[HSE06 (partly with r2SCAN force constants) + T-matrix and Boltzmann transport] 4H-SiC (P63mc), W on Si's site, 4H polytype, quasi-cubic (k) Si site, charge +2, no free-carrier scattering, averaged over directions (remark: the same calculation in r2SCAN missed its lab check on dopants that give free carriers; the defect's scattering is probably a little low; from a small supercell, whose images affect the defect strongly): kL (300 K, defect conc. 1e17 cm⁻³) = 462 W/(m·K), lattice thermal conductivity (LTC) with 1 × 10^18 defects/cm^3 at T = 300 K = 413 W/(m·K), lattice thermal conductivity (LTC) with 1 × 10^19 defects/cm^3 at T = 300 K = 295 W/(m·K), kph (300 K, defect conc. 1e20 cm⁻³) = 130 W/(m·K)